{"formula": "Ge4Ni2PdRu", "sg": "#6", "case": "(001) plane strained biaxially by -0.75%", "xc": "LDA", "density of electronic states g(E) within roughly 0.2 eV on either side of the Fermi level [states/eV per atom]": 0.310}
{"formula": "WVS2Se2", "sg": "P3m1", "case": "-1.2% biaxial strain in the (0001) plane", "xc": "rev-vdW-DF2", "density of electronic states g(E) within roughly 0.2 eV on either side of the Fermi level [states/eV per atom]": 0.330, "spin polarization ratio near the Fermi energy [%]": -24.31, "max. atomic spin moment ms [μB]": 0.691, "total energy per atom referenced to zero strain [meV/atom]": 4.106, "avg. in-plane stress (+ = tension) [GPa]": -2.826}